Q: What does PBEsol on HSE06 geometries give for the point defect Tc_Si in β-Si3N4 (charge -2, spin 1/2, about C1 symmetry, nucleus: Tc with 5 N at 1.96 to 2.45 Å, part of the defect and with the most spin) (remark: not checked against measurements)?
A: The ⁹⁹Tc nuclear quadrupole coupling constant (NQCC), eQV_zz/h is 46.5 MHz.